| crystal | theory | result |
|---|---|---|
| insertion of Al(SiH$_3$) into the H$_3$Si–GeH$_3$ bond | CCSD(T) (PySCF, jul-cc-pV(D+d)Z) | activation barrier for insertion 53.84 kJ mol⁻¹; singlet-triplet energy gap ΔE$_{ST}$ of the attacker 137.40 kJ mol⁻¹ |
| insertion of CHF into the H$_3$Si–GeH$_3$ bond | CCSD(T) at the basis limit | activation barrier for insertion 6.61 kJ mol⁻¹; ΔE$_r$ -317.70 kJ mol⁻¹; singlet-triplet energy gap ΔE$_{ST}$ of the attacker 66.52 kJ mol⁻¹ |
| insertion of B(OH) into the H$_3$C–SiH$_3$ bond | OrbMol (a learned potential, on PBE0 structures) | activation barrier for insertion 107.37 kJ mol⁻¹; ΔE$_r$ -201.20 kJ mol⁻¹; singlet-triplet energy gap ΔE$_{ST}$ of the attacker 276.15 kJ mol⁻¹ |
| the insertion of B(OH) into H3C-SnH3 | MP2 (Psi4) | activation barrier for insertion 95.39 kJ mol⁻¹; ΔE$_r$ -245.42 kJ mol⁻¹; singlet-triplet energy gap ΔE$_{ST}$ of the attacker 270.87 kJ mol⁻¹ |
| insertion of SiH(OH) into the H$_3$Si–SnH$_3$ bond | HSE06 (Psi4) | activation barrier for insertion 8.98 kJ mol⁻¹; ΔE$_r$ -172.75 kJ mol⁻¹; singlet-triplet energy gap ΔE$_{ST}$ of the attacker 140.61 kJ mol⁻¹ |
| insertion of AlBr into the H$_3$C–SiH$_3$ bond | CCSD(T) at the basis limit | activation barrier for insertion 175.55 kJ mol⁻¹; ΔE$_r$ -70.52 kJ mol⁻¹; singlet-triplet energy gap ΔE$_{ST}$ of the attacker 277.34 kJ mol⁻¹ |
| insertion of Si(OH)$_2$ into the H$_3$Si–SiH$_3$ bond | OrbMol (a learned potential, on PBE0 structures) | activation barrier for insertion 118.72 kJ mol⁻¹; ΔE$_r$ -90.44 kJ mol⁻¹; singlet-triplet energy gap ΔE$_{ST}$ of the attacker 295.50 kJ mol⁻¹ |
| insertion of CBr$_2$ into the H$_3$C–SnH$_3$ bond | CCSD(T) at the basis limit | activation barrier for insertion 36.67 kJ mol⁻¹; ΔE$_r$ -300.60 kJ mol⁻¹; singlet-triplet energy gap ΔE$_{ST}$ of the attacker 75.66 kJ mol⁻¹ |
| insertion of SiHCl into the H$_3$C–SiH$_3$ bond | OrbMol (a learned potential, on PBE0 structures) | activation barrier for insertion 70.20 kJ mol⁻¹; ΔE$_r$ -182.27 kJ mol⁻¹; singlet-triplet energy gap ΔE$_{ST}$ of the attacker 157.89 kJ mol⁻¹ |
| the insertion of SiCl(SiH3) into H3Si-SnH3 | OrbMol (a learned potential, on PBE0 structures) | activation barrier for insertion 20.75 kJ mol⁻¹; ΔE$_r$ -192.85 kJ mol⁻¹; singlet-triplet energy gap ΔE$_{ST}$ of the attacker 107.79 kJ mol⁻¹ |
| insertion of SiHCl into the H$_3$Ge–OH bond | OrbMol (a learned potential, on PBE0 structures) | activation barrier for insertion -53.96 kJ mol⁻¹; ΔE$_r$ -263.63 kJ mol⁻¹ |
| insertion of SiCl(OH) into the H$_3$Si–SiH$_3$ bond | OrbMol (a learned potential, on PBE0 structures) | activation barrier for insertion 102.31 kJ mol⁻¹; ΔE$_r$ -102.34 kJ mol⁻¹; singlet-triplet energy gap ΔE$_{ST}$ of the attacker 275.18 kJ mol⁻¹ |
| insertion of BF into the H$_3$Si–SiH$_3$ bond | CCSD(T) at the basis limit | activation barrier for insertion 117.33 kJ mol⁻¹; ΔE$_r$ -134.40 kJ mol⁻¹; singlet-triplet energy gap ΔE$_{ST}$ of the attacker 352.78 kJ mol⁻¹ |